DFT results

* AlCo2Cu2Ta (space group Imm2, orthorhombic): DFT-r2SCAN average distance from Cu to its 6 nearest neighbors 2.341 Å
* Ba2Y2LiCuSe6 (space group Pm): DFT-PBEsol average distance from Cu to its 6 nearest neighbors 2.596 Å, average distance from Li to its 6 nearest neighbors 2.602 Å